{"formula": "Ga6Zr5Sc5", "sg": "Amm2, no. 38", "xc": "r²SCAN", "per-atom electron population of the occupied Sc(3d) states": 1.8, "normalized first moment of the occupied Sc 3d projected density of states about EF [eV]": -1.33, "per-atom electron population of the occupied Zr(4d) states": 2.9, "normalized first moment of the occupied Zr 4d projected density of states about EF [eV]": -1.26, "per-atom electron population of the occupied Ga(4s) states": 1.2, "normalized first moment of the occupied Ga 4s projected density of states about EF [eV]": -6.18}
{"formula": "V5S6", "sg": "P-31c, no. 163", "xc": "r²SCAN", "g(EF) [per eV per atom]": 0.20}
{"formula": "V6MoIr", "sg": "Amm2", "xc": "r²SCAN", "small-sphere absorption in water over the 400–700 nm range [μm²/μm³]": 9.8, "small-sphere absorption in water over the 700–1350 nm range [μm²/μm³]": 3.4}
{"formula": "Ni6CuZn", "sg": "P-6m2", "xc": "r²SCAN", "remark": "metallic, and in good metals electrons carry most of the heat", "bulk-to-shear modulus ratio": 2.57, "longitudinal elastic wave velocity (vl) [km s⁻¹]": 5.71, "transverse acoustic velocity [km s⁻¹]": 2.89, "mean sound velocity vm [km s⁻¹]": 3.24, "θD [K]": 435, "κL,min [W/mK]": 1.3}